Calculated properties

According to HISS, interstitial H near the interface of SiO2 on Si(111) (5.3 Å into the amorphous SiO2 from interface 2, bonded to 1 O at charge +1, bonded to 1 Si at charge -1) (remark: one site in one model; a metastable level in HSE06; the same calculation in HSE06 missed its lab check) has a (0/-1) charge transition level above the Si VBM of 1.16 eV.